DFT results

We ran DFT (r2SCAN) on the Na_C defect in 3C-silicon carbide (q = +2, S = 1/2, Na displaced from the lattice site) (remark: rough, as an atom is too loosely held to be harmonic) and found that its Na–Si stretching force constant for the nearest Si among the neighbors of Na and of its initial site is 8.9 eV/Å², its Na–Si bond-stretching force constant k (2nd closest Si among the neighbours of Na and of its original site) is 8.1 eV/Å², its Na–C bond-stretching force constant k (2 closest C among the neighbours of Na and of its original site) is 1.0 eV/Å² and its Na–Si bond-stretching force constant (3rd to 4th closest Si atoms among the neighbours of Na and of its original site) is 4.0 eV/Å².